First-principles data

barium selenite (P2₁/m), p-type transport by HSE06 + SOC => thermoelectric power at 900 K and a carrier density of 1e+18 cm⁻³ 776 μV K⁻¹, thermoelectric power at 900 K and a carrier density of 1e+19 cm⁻³ 577 μV K⁻¹, thermoelectric power at 900 K and a carrier density of 1e+20 cm⁻³ 380 μV K⁻¹, thermoelectric power at 900 K and a carrier density of 1e+21 cm⁻³ 187 μV K⁻¹
InAlSe2 (C2/c), electrons by HSE06 + SOC => thermoelectric power at 900 K and a carrier density of 1e+18 cm⁻³ -235 μV K⁻¹, thermoelectric power at 900 K and a carrier density of 1e+19 cm⁻³ -286 μV K⁻¹, thermoelectric power at 900 K and a carrier density of 1e+20 cm⁻³ -131 μV K⁻¹
CaSeO₄·2H₂O (C2/c), free carriers (electrons) by r²SCAN + SOC => thermoelectric power at 900 K and a carrier density of 1e+18 cm⁻³ -581 μV K⁻¹, thermoelectric power at 900 K and a carrier density of 1e+19 cm⁻³ -384 μV K⁻¹, thermoelectric power at 900 K and a carrier density of 1e+20 cm⁻³ -195 μV K⁻¹, thermoelectric power at 900 K and a carrier density of 1e+21 cm⁻³ -55 μV K⁻¹
huntite-type dysprosium aluminum borate, p-type transport by HSE06 (remark: The holes are so heavy that they may hop rather than move in bands, which the calculation assumes) => thermoelectric power at 900 K and a carrier density of 1e+18 cm⁻³ 962 μV K⁻¹, thermoelectric power at 900 K and a carrier density of 1e+19 cm⁻³ 764 μV K⁻¹, thermoelectric power at 900 K and a carrier density of 1e+20 cm⁻³ 566 μV K⁻¹, thermoelectric power at 900 K and a carrier density of 1e+21 cm⁻³ 368 μV K⁻¹